DFT results

- Ba3In2Sn2 (C2/m, #12): r2SCAN meta-GGA electron occupation of the 5p subshell per barium atom 6.0, occupied Ba 5p band center relative to the Fermi level -14.08 eV, electron occupation of the 5s subshell per indium atom 1.3, occupied In 5s band center relative to the Fermi level -5.63 eV, electron occupation of the 5p subshell per indium atom 2.6, occupied In 5p band center relative to the Fermi level -2.05 eV
- Pd6AgZn (C2/m, #12): r2SCAN meta-GGA bulk modulus 165 GPa
- Tl2USe2S2 (Immm, #71): r²SCAN+rVV10 VB1–VB2 splitting 0.65 eV
- C24H30F8N2O6 (P-1, #2): r²SCAN+rVV10 formation energy from the elements -0.45 eV per atom